First-principles data

O vacancy plus N close to the interface between amorphous SiO$_{2}$ and β-phase Ga$_{2}$O$_{3}$(-201), 1.0 Å deep, β-Ga$_{2}$O$_{3}$ side of interface 1
functional: DFT (r2SCAN)
remark: one site in one model; a metastable level in HSE06; the same calculation in HSE06 missed its lab check
E(0/-1) − E$_{V}$(β-Ga$_{2}$O$_{3}$): 0.88 eV